baddeleyite-type HfO2, In-Mg pair (In_Hf–Mg_Hf) by HSE06 => pairing energy (EF at midgap, positive if bound) -0.33 eV, pairing energy (EF at the CBM, positive if bound) -0.33 eV